one H2O molecule incorporated in a-InGaZnO<sub>4</sub> (intact or as two OH groups) (at a site beside a void where it rests at charge 0 as two hydroxyls, with O bonded to Ga at 1.87 Å, In at 2.23 Å, and O bonded to Zn at 1.99 Å, In at 2.12 Å, Fermi level at the conduction band minimum, against water vapour) was studied in DD-PBE0 (remark: a learned potential made the glass; not checked against measurements, and a related check on crystals missed; without dispersion; one site in one model), where its formation energy in charge state 0 equals -0.77 eV.